Calculated properties

Formula; Theory; Remark; Molar reaction enthalpy at 298 K [kJ/mol]
the gas-phase reaction Al(N(CH3)2)(CH3)2 → Al(N(CH3)2)(CH3) + CH3; CCSD(T)//PBE0-D3(BJ); not checked against measurements; 347.2